Calculated properties

harmonic transition-state theory on RPBE//rev-vdW-DF2 gives the reaction Ru(EtCp)2* → Ru(cyclo[C(CHCH3)CHCHCHCH])(EtCp)* + H* on Ru(0001) precovered with 0.6 (EtCp) per nm² (slab cell with a surface area of 1.59 nm²) (remark: may be too fast, as any rise to the separated fragments isn't counted; the reactant is unbound in this method, so this means little) a log10 of the rate constant of the forward reaction in s⁻¹ at 200 °C of 4.6, a log10 of the rate constant of the forward reaction in s⁻¹ at 300 °C of 6.1 and a log10 of the rate constant of the forward reaction in s⁻¹ at 400 °C of 7.1.